With HSE, we obtain for a (11-20) slab of V3PO7 (No. 160) (8.0 Å thick film) a net magnetic moment μ of 0.55 μB per atom.
Calculations on a (010) slab of calcium dioxide (No. 33) (3.6 Å thick film) with GGA-PBEsol yield a conduction band minimum below the vacuum level of 2.41 eV.
With OFR2, we obtain for a Ta-on-Sc substitution (4-fold site) in Sc5Si2Sb (No. 69) (on 1 of 20 sublattice sites) a near-Fermi-level density of states (DOS, window half-width ≈ 0.4 eV) of 1.129 states/eV per atom.
In experiments on GaP0.75As0.25 (alloy, F-43m), the band gap is 2.12 eV (300 K, indirect, single-crystal epitaxial film, optical measurement). With HSE12, we obtain for a Ge-on-As substitution in Ga4P3As (No. 17) (on 1 of 4 sublattice sites) a theoretical largest Eg near the Fermi energy of 1.618 eV and a theoretical E_gap (HOMO-LUMO) of 0.000 eV.
With r2SCAN+D3(BJ), we obtain for a Sn-on-Al substitution in Rh4Al (No. 87) (25% Sn doping) a near-Fermi-level density of states (DOS, window half-width ≈ 0.4 eV) of 0.911 states/eV per atom.
With GGA-PBEsol, we obtain for MnRh2Al3 (P4/mmm) a bulk modulus B of 186 GPa.
Calculations on O substituting for S in BaAg2SiSTe3 (P1) (1 in 4) with HSE (remark: doubtful: it includes the strain energy of another functional's geometry) yield a substitution energy of -1.84 eV.
Calculations on a S-on-O substitution (site 1 of 4) in Ba2MgO3 (No. 15) (on 1 of 12 sublattice sites) with RS-DDH yield a theoretical largest Eg near the Fermi energy of 5.563 eV and a theoretical E_gap (HOMO-LUMO) of 5.563 eV.